Calculated properties

LC-ωPBE predicts that substitutional Ge on the O site (site 1 of 4) in monoclinic CaGa4O7 (C2/c, No. 15) (substituted fraction x = 1/14) (remark: doubtful) has a calculated widest gap near the Fermi level of 7.083 eV.
MACE-MPA-0 (machine-learned potential) gives the tetragonal BaIr2GaSn (100) surface (P4/nmm, No. 129) (thickness t = 8.9 Å) a surface energy of 0.87 J/m².
vdW-DF2 gives substitutional S on the O site (site 2 of 5) in orthorhombic Y3WO7 (C2221, No. 20) (substituted fraction x = 1/28) a density of states within about 0.4 eV of the Fermi level of 0.083 states/eV per atom.
GGA-PBEsol predicts that a neutral Nb vacancy (next to 8 Ge and 2 Si) in monoclinic ordered TiNbGe3.5Si0.5 (C2, No. 5) (cell size N_atoms = 24) has a density of states within about 0.4 eV of the Fermi level of 0.377 states/eV per atom.
HSE predicts that substitutional Hg on the Cd site in tetragonal Y2CdGe2 (P4/mbm, No. 127) (substituted fraction x = 1/6) has a density of states within about 0.4 eV of the Fermi level of 0.239 states/eV per atom.
rVV10 gives a sheet of InGaSTe (P-3m1) (1 layer) (remark: doubtful) a work function of 5.34 eV.
PBEsol+DMFT predicts that substitutional Co on the Fe site in tetragonal FeNi5P (P4/mmm, No. 123) (substituted fraction x = 1/4) has a largest lasting moment of a d shell in the paramagnet of 2.750 μB and a largest instantaneous moment of a d shell of 2.912 μB.
HSE12s gives the orthorhombic Ta2Si (100) surface (Pnma, No. 62) (thickness t = 16.8 Å) (remark: doubtful: it includes the strain energy of another functional's geometry) a surface energy of 3.58 J/m².
GGA-PBEsol gives the trigonal Co2Ga2Ge (10-10) surface (P-3m1, No. 164) (thickness t = 6.8 Å) a surface energy of 1.96 J/m².
TM predicts that substitutional In on the Si site (9-fold site) in hexagonal LaNi6Si4 (P-6m2, No. 187) (substituted fraction x = 1/12) has a density of states within about 0.4 eV of the Fermi level of 0.576 states/eV per atom.
HSE03 predicts that the trigonal CoAuAgSn2 (11-20) surface (P3m1, No. 156) (thickness t = 6.5 Å) has a density of states within about 0.2 eV of the Fermi level of 0.380 states/eV per atom, a spin polarisation near the Fermi level of -8.92 % and a largest spin moment on one atom of 1.966 μB.
r²SCAN predicts that substitutional Mg on the Ge site (6-fold site) in monoclinic CaGe2O5 (substituted fraction x = 1/8) has a net spin moment of the cell of 2 μB and a largest spin moment on one atom of 0.712 μB.
PET-OMat-S (machine-learned potential) predicts that monoclinic Ti3RhCo8 (P2/m, No. 10) has a bulk modulus of 180 GPa.
r2SCAN+rVV10 predicts that AlInB8P6Sb4 (Pm) has a mean distance from In to its 3 nearest neighbours of 2.418 Å and a mean distance from Al to its 3 nearest neighbours of 2.250 Å.
GGA-PBEsol predicts that the (111) surface of TaH2 (Fm-3m) (5.2 Å film) has a surface energy of 1.38 J/m².
HSE gives the tetragonal YGe (001) surface (I41/amd, No. 141) (thickness t = 16.0 Å) (remark: doubtful: it includes the strain energy of another functional's geometry) a surface energy of 0.97 J/m².